Computed values

DD-PBE0 on HSE06 geometries predicts that V_O-H_i in monoclinic ZrO2 (charge -2, spin 1/2, on the O site with 4 Zr at a mean 2.21 Å, about C1 symmetry, nucleus: Zr with 1 H at 1.98 Å and 6 O at 2.12 to 2.31 Å, 3.28 Å from the atom with the most spin) (remark: hardly checked against measurements for such a metal; much of the isotropic part may be the PAW potential's error; the isotropic part is numerically unsure by about 3 MHz; the orbital term is left out, and may be large; the isotropic part lacks core polarization) has a ⁹¹Zr isotropic hyperfine coupling constant of 11.2 MHz.